[rev-vdW-DF2] reaction Ti(CH3CH(CH3)O)4* → Ti(CH3CH(CH3)O)3(CH3C(CH3)O)* + H* on Si-terminated C54-TiSi2(111) precovered with 13.2 H per nm², in-plane cell area 1.82 nm² (remark: this method missed its lab check on clean surfaces' barriers; the surface itself rearranges; the layer has a lower arrangement that the search missed; the layer rearranges into a higher form than its reference, and a lower one may exist; the search may have missed a lower arrangement of the layer; may include a further rebuilding of the surface): ETS − EIS, with the adsorbed reactant as initial state = 1.72 eV
[optB88-vdW//rev-vdW-DF2] reaction Al(CH3CH(CH2)CH3)2(iPr-amd)* → Al(CH3CH(CH2)CH3)(iPr-amd)* + CH3CH(CH2)CH3* on Al-terminated Ni2Al3(10-11), iPr-amd: N,N'-diisopropylacetamidinate (remark: the same calculation in rev-vdW-DF2 missed its lab check): ETS − EIS, with the adsorbed reactant as initial state = 0.72 eV, apparent activation energy relative to the gas-phase reactant = -1.12 eV
[r2SCAN+rVV10//rev-vdW-DF2] dissociation of adsorbed SiHCl₃ into SiCl₃* and H* on the Ru/Si-terminated (110) surface of CsCl-type RuSi at an O precoverage of 12.3 nm⁻², in-plane cell area 0.97 nm² (remark: the same calculation in rev-vdW-DF2 missed its lab check on clean surfaces' barriers; the surface itself rearranges; the layer rearranges into a lower form than its reference; the layer has a lower arrangement that the search missed; the barrier may be too high, as the path starts above the reactants' lowest state; counts from the reactant's rearranged layer; the top may be too high, as its layer is in a higher form than the reactant's; the search may have missed a lower arrangement of the layer; may include a further rebuilding of the surface): ETS − EIS, with the adsorbed reactant as initial state = 1.56 eV
[r2SCAN+rVV10//rev-vdW-DF2] elementary step RhCl(PF₃)₂* → RhCl(PF₃)* + PF₃* on Rh(111) at an O precoverage of 10.2 nm⁻², in-plane cell area 1.57 nm² (remark: the same calculation in rev-vdW-DF2 missed its lab check on clean surfaces' barriers; the barrier may be too high, as the path starts above the reactants' lowest state; the slab's lower magnetic state isn't used): ETS − EIS, with the adsorbed reactant as initial state = 0.88 eV, apparent activation energy relative to the gas-phase reactant = -2.04 eV, transition-state energy relative to that on the clean surface, both referenced to the gas phase = 1.64 eV
[rev-vdW-DF2] dissociation of adsorbed Al(CH₃)₂Cl into adsorbed Al(CH₃)Cl and CH₃ on the Al-terminated (001) surface of θ-CuAl₂ carrying 2.2 1-dimethylamino-2-propoxide (dmap) ligands per nm², 1.83 nm² cell, dmap: 1-dimethylamino-2-propoxide (remark: this method missed its lab check on clean surfaces' barriers; the surface itself rearranges; the layer rearranges into a higher form than its reference, and a lower one may exist; getting through the layer probably has a higher barrier): ETS − EIS, with the adsorbed reactant as initial state = 0.74 eV, apparent activation energy relative to the gas-phase reactant = -0.59 eV
[RPBE//rev-vdW-DF2] the reaction Si2H6* → SiH3SiH2* + H* on Si-terminated MnP-type RhSi(011) (axes b < a < c) precovered with 4.4 PF3 per nm², 1.58 nm² cell (remark: an adsorbed state may be short-lived; the reactant is unbound in this method, so this means little): ETS − EIS, with the adsorbed reactant as initial state = 0.83 eV
[r2SCAN+rVV10//rev-vdW-DF2] CH₃CH₂I* dissociation to CH₃CHI* and H* on the Ir(111) surface at a Cp precoverage of 1.9 nm⁻², in-plane cell area 1.61 nm² (remark: the same calculation in rev-vdW-DF2 missed its lab check on clean surfaces' barriers; the layer has a lower arrangement that the search missed; further bonds break past the saddle): ETS − EIS, with the adsorbed reactant as initial state = 0.96 eV, reverse Ea relative to isolated adsorbed products = 1.33 eV
[optB88-vdW//rev-vdW-DF2] dissociation of adsorbed CoH(PF₃)₄ into Co(PF₃)₄* and H* on Si-terminated CoSi₂(111) bearing 4.0 CH₃ per nm², in-plane cell area 1.49 nm² (remark: the same calculation in rev-vdW-DF2 missed its lab check on clean surfaces' barriers; the saddle has no imaginary mode on a rigid slab): ETS − EIS, with the adsorbed reactant as initial state = 0.28 eV, apparent activation energy relative to the gas-phase reactant = -0.55 eV, transition-state energy relative to that on the clean surface, both referenced to the gas phase = -0.69 eV
[optB88-vdW//rev-vdW-DF2] reaction Ru(CH3)Cp(CO)2* → Ru(cyclo[CCHCHCHCH])(CH3)(CO)2* + H* on Ru(0001) precovered with 6.3 CH3 per nm², in-plane cell area 1.59 nm² (remark: the same calculation in rev-vdW-DF2 missed its lab check on clean surfaces' barriers; the layer rearranges into a higher form than its reference, and a lower one may exist; the search may have missed a lower arrangement of the layer): ETS − EIS, with the adsorbed reactant as initial state = 0.56 eV, transition-state energy relative to that on the clean surface, both referenced to the gas phase = 1.52 eV
[optB88-vdW//rev-vdW-DF2] SiCl₄* → SiCl₃* + Cl* step on ZrSi₂(021) with Si termination and axes c < a < b (remark: the same calculation in rev-vdW-DF2 missed its lab check; DFT didn't follow the whole path): ETS − EIS, with the adsorbed reactant as initial state = 0.33 eV, apparent activation energy relative to the gas-phase reactant = -0.15 eV
[RPBE//rev-vdW-DF2] surface step Pt(CO)* → Pt* + CO* on the Si-terminated (011) facet of PtSi (axis convention b < a < c) at 15.8 Si/nm² precoverage, in-plane cell area 1.58 nm² (remark: the surface itself rearranges; the search may have missed a lower arrangement of the layer): ETS − EIS, with the adsorbed reactant as initial state = 1.54 eV, reverse Ea relative to isolated adsorbed products = 0.56 eV
[optB88-vdW//rev-vdW-DF2] elementary step Ti(N(CH₃)₂)2Cl₂* → Ti(N(CH₃)₂)Cl₂* + N(CH₃)₂* on the Si/Ti-terminated Ti₅Si₃(0001) surface (remark: the same calculation in rev-vdW-DF2 missed its lab check; the program warned about an electronic state; the barrier may be far too high, as the path may not begin at the reactant's lowest pose; it probably has a faster way to split): ETS − EIS, with the adsorbed reactant as initial state = 0.61 eV, apparent activation energy relative to the gas-phase reactant = -2.84 eV
[rev-vdW-DF2] the reaction CH3* → CH2* + H* on Si-terminated Mo3Si(110) precovered with 7.4 CH3 per nm², 1.35 nm² cell (remark: this method missed its lab check on clean surfaces' barriers; the layer has a lower arrangement that the search missed; the barrier may be too high, as the path starts above the reactants' lowest state): ETS − EIS, with the adsorbed reactant as initial state = 1.03 eV, transition-state energy relative to that on the clean surface, both referenced to the gas phase = 0.91 eV
[RPBE//rev-vdW-DF2] the reaction Al(C2H5)3* → Al(C2H5)2* + C2H5* on Al-terminated D023-ZrAl3(110) (remark: it probably has a faster way to split; the saddle is mainly another motion than the bond's breaking; a reactant or product has no intact minimum; further bonds break past the saddle): ETS − EIS, with the adsorbed reactant as initial state = 0.06 eV, apparent activation energy relative to the gas-phase reactant = 0.02 eV
[optB88-vdW//rev-vdW-DF2] the reaction SiHCl3* → SiHCl2* + Cl* on Si-terminated NbSi2(10-12) precovered with 3.9 CH3O per nm², 1.53 nm² cell (remark: the same calculation in rev-vdW-DF2 missed its lab check on clean surfaces' barriers; it may split as it lands; the path may rise further; only an estimate, as no saddle converged): ETS − EIS, with the adsorbed reactant as initial state = 0.42 eV
[RPBE//rev-vdW-DF2] dissociation of adsorbed SiF₃CH₃ into adsorbed SiF₂CH₃ and F on Mo/Si-terminated tetragonal MoSi₂(110) (remark: DFT didn't follow the whole path; the reactant is unbound in this method, so this means little): ETS − EIS, with the adsorbed reactant as initial state = 0.95 eV
[rev-vdW-DF2] the reaction SiH3N(CH3)2* → SiH2N(CH3)2* + H* on Co/Si-terminated CoSi(100) precovered with 4.3 PF3 per nm², 1.17 nm² cell (remark: this method missed its lab check on clean surfaces' barriers; an adsorbed state may be short-lived): ETS − EIS, with the adsorbed reactant as initial state = 0.16 eV
[optB88-vdW//rev-vdW-DF2] the reaction CHCHCHCHCO* → CCHCHCHCO* + H* on Pt(111) (remark: the same calculation in rev-vdW-DF2 missed its lab check): ETS − EIS, with the adsorbed reactant as initial state = 0.68 eV
[r2SCAN+rVV10//rev-vdW-DF2] CH₃CH* → CH₃* + CH* on the Sc/Si-terminated ScSi(010) surface (lattice parameters c < a < b) (remark: the same calculation in rev-vdW-DF2 missed its lab check): ETS − EIS, with the adsorbed reactant as initial state = 0.96 eV
[optB88-vdW//rev-vdW-DF2] surface reaction MoO(HCl)(NH₂)Cl₃(ads) → MoO(NH₂)Cl₃(ads) + HCl(ads) on Mo/N-terminated β-Mo₂N(001) (remark: the same calculation in rev-vdW-DF2 missed its lab check; only an estimate, as no saddle converged): ETS − EIS, with the adsorbed reactant as initial state = 0.23 eV
[rev-vdW-DF2] reaction Al(N(CH3)2)(hfac)* → Al(N(CH3)2)* + hfac* on Al/Cu-terminated η2-CuAl(001) (axes b < c < a), hfac: hexafluoroacetylacetonate (remark: this method missed its lab check; the barrier may be too low, as DFT didn't follow the whole path): ETS − EIS, with the adsorbed reactant as initial state = 1.50 eV
[optB88-vdW//rev-vdW-DF2] elementary step Al(CH₃)₃* → Al(CH₃)₂* + CH₃* on IrAl(110) (Al/Ir termination) precovered with 7.8 Cl per nm², in-plane cell area 1.02 nm² (remark: the same calculation in rev-vdW-DF2 missed its lab check on clean surfaces' barriers; the layer rearranges into a higher form than its reference, and a lower one may exist; it may split as it lands; only an estimate, as no saddle converged): ETS − EIS, with the adsorbed reactant as initial state = 0.32 eV
[optB88-vdW//rev-vdW-DF2] cleavage of SiH₂I₂* into SiH₂I* + I* on a tetragonal WSi₂(112) slab terminated by Si and pre-covered by 9.6 CO per nm², in-plane cell area 1.24 nm² (remark: the same calculation in rev-vdW-DF2 missed its lab check on clean surfaces' barriers; the surface itself rearranges; the layer rearranges into a lower form than its reference; an adsorbed state may be short-lived; the layer has a lower arrangement that the search missed; the barrier may be too high, as the path starts above the reactants' lowest state; counts from the reactant's rearranged layer; the top may be too high, as its layer is in a higher form than the reactant's; the search may have missed a lower arrangement of the layer; may include a further rebuilding of the surface; the layer is metastable; only an estimate, as no saddle converged): ETS − EIS, with the adsorbed reactant as initial state = 1.87 eV, reverse Ea relative to isolated adsorbed products = 3.36 eV
[RPBE//rev-vdW-DF2] reaction step c-C5H5* → CHCHCHCHCH* over Cu(111): ETS − EIS, with the adsorbed reactant as initial state = 2.07 eV